Computed values

Crystal; Space group; Method; Remark; Magnetic moment [μ_B/atom]
Pb7PtCr8O32; P1; DFT-r2SCAN; -; 0.00
Ta3Sm2NdO12; P2/c, no. 13; DFT-r2SCAN; 4f moments left out; 0.00
HfTe2; P63mc, no. 186; r2SCAN+D4; -; 0.00
BeCu3Mg3; P3m1, no. 156; DFT-PBEsol; -; 0.00
Ti7Ba2O10; I4/mmm, no. 139; DFT-r2SCAN; the magnetic order is undecided; 0.11
Zr35Ca; P-6m2, no. 187; DFT-r2SCAN; -; 0.00
Nb6Ba7O21; R-3m, no. 166; DFT-r2SCAN; -; 0.00
Pt2Cr3N2; P-3m1, no. 164; DFT-PBEsol; -; 0.00
Nb5Ti14O4N17; P3m1, no. 156; DFT-r2SCAN; -; 0.00
InBiO2F2; P21/c, no. 14; DFT-HSE06; -; 0.00
Al4Mg19Ba6; F-43m, no. 216; DFT-r2SCAN; -; 0.00
HgBaS2; Pmc21, no. 26; r2SCAN+rVV10; -; 0.00